Calculated properties

| Crystal | Space group | Functional | Highest polar LO phonon frequency [1/cm] |
|---|---|---|---|
| CdIn2Se4 | I-42m | r2SCAN and r2SCAN+rVV10 | 237 |
| Cu2Nb8O21 | C2/m | r2SCAN | 978 |
| Y2MnCrO6 | P21/c | r2SCAN+U and HSE06 | 738 |
| KY3F10 | Fm-3m | r2SCAN | 556 |
| In2SeS2 | I41md | r2SCAN and r2SCAN+rVV10 | 332 |
| Mg4Se3S | R3m | r2SCAN and r2SCAN+rVV10 | 396 |
| NaNiAsO4 | R-3 | r2SCAN+U and HSE06 | 960 |
| Ho3GaO6 | Cmc21 | r2SCAN | 692 |
| SrCd2P2 | P-3m1 | r2SCAN | 293 |
| Ba4Te3Se | Cmmm | r2SCAN and r2SCAN+rVV10 | 150 |
| BaSrZn2F8 | I-4 | r2SCAN | 502 |
| Cu2AlCrO4 | P-3m1 | r2SCAN+U and HSE06 | 866 |